First-principles data

r2SCAN meta-GGA predicts that AlIn$_{3}$N$_{2}$PAs [No. 1] has a mean distance from Al to its 2 nearest neighbours of 1.893 Å.

r2SCAN meta-GGA gives Cr$_{4}$AlInB$_{4}$ [No. 12] a mean distance from Al to its 2 nearest neighbours of 2.358 Å and a mean distance from In to its 2 nearest neighbours of 2.440 Å.